DFT results

Task: estimate the HSE06 with spin-orbit coupling result for HfSbH (P-6m2, hexagonal).
Answer: narrowing of HSE06's band gap by spin-orbit coupling 0.25 eV